tetragonal Sc6Ni2Ga3Sn (space group I4mm, tetragonal) was studied in r2SCAN, where its formation energy equals -0.59 eV/atom.